Computed values

1. rhombohedral BaB<sub>2</sub>TeO<sub>6</sub> in R-3: r²SCAN shifted to the HSE06 gap refractive index in the long-wavelength limit 1.97, high-frequency dielectric constant 3.89, refractive index at 589 nm 2.04, long-wavelength refractive-index anisotropy 0.118, optical anisotropy Δn (589 nm) 0.151, Abbe's number 18